According to r2SCAN+rVV10, monoclinic (P21/c) ZrO2 with Al on 6.25% of the cation sites and compensating vacancies on 1.56% of the O sites (clamped to the polar phase's (111) plane at +2% biaxial strain, in its own lowest orientation, one quasi-random Zr30Al2O63 cell) has an average AIM (Bader) charge of Al of 2.59 e, an average AIM (Bader) charge of Zr of 2.68 e and an average AIM (Bader) charge of O of -1.36 e.

At the r2SCAN+rVV10 level, the rock-salt phase of Al0.67Sc0.33N containing 2.08 at.% Ti (cation basis) and 2.08 at.% C (anion basis) (stress-free, Al31Sc16TiCN47 SQS supercell, one configuration) shows an average AIM (Bader) charge of Al of 2.52 e, an average AIM (Bader) charge of Sc of 1.89 e, an average AIM (Bader) charge of Ti of 2.00 e, an average AIM (Bader) charge of N of -2.29 e and an average AIM (Bader) charge of C of -2.58 e.

At the r2SCAN+rVV10 level, magnesium- and titanium-codoped wurtzite AlN, with 12.5% and 12.5% of cation sites occupied, respectively (stress-free, Al36Mg6Ti6N48 SQS supercell, one configuration) shows an average AIM (Bader) charge of Al of 2.50 e, an average AIM (Bader) charge of Ti of 2.04 e, an average AIM (Bader) charge of Mg of 1.70 e and an average AIM (Bader) charge of N of -2.34 e.

According to r2SCAN+rVV10, AlN with dual cation substitution by Mg (8.33%) and Ta (4.17%) in the layered-hexagonal (h-BN-type) phase, layers held planar (stress-free, Al42Mg4Ta2N48 SQS supercell, one configuration) has an average AIM (Bader) charge of Al of 2.52 e, an average AIM (Bader) charge of Mg of 1.71 e, an average AIM (Bader) charge of Ta of 2.56 e and an average AIM (Bader) charge of N of -2.46 e.

According to r2SCAN+rVV10, indium- and gadolinium-codoped wurtzite AlN, with 12.5% and 12.5% of cation sites occupied, respectively (stress-free, Al36In6Gd6N48 SQS supercell, one configuration) has an average AIM (Bader) charge of Al of 2.49 e, an average AIM (Bader) charge of Gd of 1.86 e, an average AIM (Bader) charge of In of 1.54 e and an average AIM (Bader) charge of N of -2.29 e.

At the r2SCAN+rVV10 level, wurtzite AlN with In on 33.3% of the cation sites ((0001) film at -3% biaxial strain, one quasi-random Al32In16N48 cell) shows an average AIM (Bader) charge of Al of 2.50 e, an average AIM (Bader) charge of In of 1.55 e and an average AIM (Bader) charge of N of -2.18 e.

According to r2SCAN+rVV10, AlN with dual cation substitution by Mg (25%) and Si (25%) in the layered-hexagonal (h-BN-type) phase, layers held planar (stress-free, Al24Mg12Si12N48 SQS supercell, one configuration) has an average AIM (Bader) charge of Al of 2.52 e, an average AIM (Bader) charge of Mg of 1.71 e, an average AIM (Bader) charge of Si of 3.14 e and an average AIM (Bader) charge of N of -2.47 e.

At the r2SCAN+rVV10 level, oxygen-deficient antipolar Pbca Hf0.5Zr0.5O2 with cation fractions of 12.5% Al and 6.25% Ge compensated by vacancies at 3.12% of the oxygen positions (stress-free, Hf13Zr13Al4Ge2O62 SQS supercell, one configuration) shows an average AIM (Bader) charge of Al of 2.60 e, an average AIM (Bader) charge of Hf of 2.72 e, an average AIM (Bader) charge of Zr of 2.67 e, an average AIM (Bader) charge of Ge of 2.53 e and an average AIM (Bader) charge of O of -1.38 e.